compound, symmetry, system, theory, remark, Se donor level below the conduction band minimum (HSE06) [eV], HSE06-calculated depth ΔE of the deepest defect level from the closer of Ec and Ev [eV]
antiperovskite Mg3AsN, Pm-3m, Se on N's site, a hydrogen-like model (on r2SCAN+rVV10's band mass), a hydrogen-like estimate, 0.01, 0.01